Simulation summary

hexagonal gallium nitride, B–In complex (B_Ga–In_Ga), charge +1, spin 1/2, about C1 symmetry, nucleus: Ga with 4 N at 1.93 to 1.95 Å, 1.93 Å from the atom with the most spin, the lower in isotropic coupling's size of 2 such by hybrid DFT (HSE06) -> quadrupole coupling eQVzz/h of ⁶⁹Ga 12.7 MHz, field-gradient asymmetry η 0.04, net spin on the atom (in its Voronoi cell) -0.005 electrons, net s spin on the atom (in its PAW sphere) -0.006 electrons, net p spin on the atom (in its PAW sphere) -0.011 electrons, net d spin on the atom (in its PAW sphere) 0.009 electrons
beta-gallium oxide, Be–Hf complex (Be_Ga–Hf_Ga), charge +1, spin 1/2, on the Ga site with 4 O at a mean 1.84 Å and the Ga site with 6 O at a mean 2.00 Å, about C1 symmetry, nucleus: Ga with 6 O at 1.91 to 2.11 Å, 2.11 Å from the atom with the most spin by DD-PBE0 on HSE06 geometries -> quadrupole coupling eQVzz/h of ⁶⁹Ga 23.3 MHz, net spin on the atom (in its Voronoi cell) -0.006 electrons